Calculated properties

Compound & Method & Result \\
\hline
Sr$_{4}$As$_{2}$O(001)/sodium fluoride (100) stack & r²SCAN+rVV10 & work of separation per unit area 0.46 J m⁻²; closest atomic contact across the interface 2.53 Å; interfacial dipole 1.03 eV \\
tantalum monoboride (111)–strontium(111) interface & r²SCAN+rVV10 & interface separation energy 2.08 J m⁻²; interfacial work of adhesion (bounded above by 2γ of the metal) 0.86 J m⁻²; contact angle (CA) 0 degrees; interfacial distance 2.45 Å \\